- cubic perovskite silver niobium oxide: r²SCAN electron DOS mass 1.80 mₑ, effective electron mass mn* in the direction of lowest mass 0.44 mₑ, effective electron mass mn* in the direction of largest mass 0.44 mₑ, vertical energy gap from the conduction band edge to the next band up 2.59 eV, hole DOS mass 3.99 mₑ, hole effective mass in the lightest direction 1.85 mₑ
- CsNiI3 (P6_3/mmc): r2SCAN+rVV10 electron DOS mass 4.91 mₑ, effective electron mass mn* in the direction of lowest mass 2.68 mₑ, effective electron mass mn* in the direction of largest mass 9.43 mₑ, vertical energy gap from the conduction band edge to the next band up 0.31 eV, hole DOS mass 5.56 mₑ, hole effective mass in the lightest direction 1.82 mₑ